First-principles data

| Compound | Space group | Method | Result | measured |
|---|---|---|---|---|
| Ba2As | I4/mmm | r²SCAN | density 5.09 g/cm³; energy above competing phases 73 meV/atom; cohesive energy 3.36 eV/atom; states at Fermi level 0.48 per eV per atom | - |
| Y5Tl3 | P63/mcm | r²SCAN | density 7.49 g/cm³; energy above competing phases 10 meV/atom; cohesive energy 3.82 eV/atom; states at Fermi level 1.08 per eV per atom | - |
| cubic MgO2 | - | r²SCAN+rVV10 | density 3.34 g/cm³; energy above competing phases 109 meV/atom; cohesive energy 4.44 eV/atom | density = 3.3 g/cm³, cohesive energy = 303.6 kcal/mol (single crystal, atomization enthalpy at 298.15 K) |
| Sr2Ag2In | C2/c | r²SCAN | density 5.93 g/cm³; energy above competing phases 1 meV/atom; cohesive energy 2.74 eV/atom; states at Fermi level 0.62 per eV per atom | - |